Simulation summary

Formula & Symmetry & Case & Theory & Mean atomic volume [A^3/atom] \\
\hline
BaGa$_{6}$ & P4/mmm & - & optPBE-vdW & 23.5 \\
CaZn$_{2}$SnSi & I$\bar{4}$m2 & - & r²SCAN & 20.7 \\
In$_{3}$Ga$_{2}$As$_{4}$Sb & R3m & +1% equibiaxial strain in (0001) & r²SCAN+D3(BJ)-ATM & 27.5 \\
Y$_{2}$Pt$_{3}$PdGa$_{2}$ & P3m1 & - & GGA-PBEsol & 18.2 \\
Ta$_{2}$NbV$_{3}$Mn$_{6}$ & Cmmm & +3% equibiaxial strain in (010) & GGA-PBEsol & 13.1 \\
zirconium disulfide & Pca2$_{1}$ & - & HISS+SOC & 19.9 \\
BeZnSe$_{2}$ & P3m1 & ε_[0001] = -3%, uniaxial & OFR2 & 19.4 \\
ordered Cd$_{0.75}$Hg$_{0.25}$Te & P$\bar{4}$3m & - & Stillinger-Weber (force field) & 33.9 \\
LaAlTa$_{2}$O$_{8}$ & Imm2 & - & MS1 & 13.2 \\
Ru$_{5}$Pb$_{3}$ & Cmmm & - & r²SCAN & 17.2 \\
Ca2PtO4 & Cmmm & - & SG4 & 14.3 \\
PbPtS$_{2}$Se$_{2}$ & Imm2 & - & r²SCAN & 25.6 \\